Crystal  Space group  Case  Functional  Remark  Result
ScInSi2O7  Imma  -2% isotropic strain within the (001) plane  HSE06  -  computed smallest direct gap 5.321 eV
Sc3InGa2Al4P10  C2  -  r2SCAN  -  computed smallest direct gap 1.487 eV
Cu2SnS2Se  Cmc21  -  HSE06  -  computed smallest direct gap 0.578 eV; hole mass (harmonic mean over directions) 0.260 m_e
HgCd2S2Se  R3m  on the lattice of HgZn2S2Se  vdW-DF-cx  -  computed smallest direct gap 0.428 eV
NaZrPO5  C2/c  +3.6% biaxial strain in the (001) plane  DD-r²SCANH  -  computed smallest direct gap 7.429 eV; median energy of the optical transitions 13.60 eV
C18H8N4O2  C2/m  under an applied pressure of 4 GPa  DSH  -  computed smallest direct gap 3.065 eV
Mg2Cd4Se4TeS  Cm  on the lattice of Mg2Zn4Se4TeS  M06-SX  doubtful: a control may not isolate what it is meant to, or may not be quite as described  computed smallest direct gap 2.251 eV; hole mass (harmonic mean over directions) 0.446 m_e
CdHgZn6Te8  Cm  -  PBEsol0  -  computed smallest direct gap 2.000 eV
KO2I  C2/c  -  HSEsol  -  computed smallest direct gap 2.430 eV; median energy of the optical transitions 8.392 eV
C12H12S4  P21/c  -  HSE06+D3(BJ)  -  computed smallest direct gap 2.448 eV; hole mass (harmonic mean over directions) 0.884 m_e
Ga3PAsSb  P3m1  -  HSEsol  -  computed smallest direct gap 0.229 eV
Ga2BPAs2  Imm2  -  LDA  -  computed smallest direct gap 0.606 eV
C2H6Cl2SO  P21  under an applied pressure of 6 GPa  HSE06+D3(BJ)  -  computed smallest direct gap 3.730 eV
K3AlF6  Fm-3m  +1% isotropic strain within the (001) plane  evGW@r²SCAN  -  computed smallest direct gap 11.77 eV
CdPb3S3Se  Pmmm  -  HSE06  -  computed smallest direct gap 0.690 eV
C6H3F3  C2/c  under an applied pressure of 2 GPa  rVV10  -  computed smallest direct gap 4.220 eV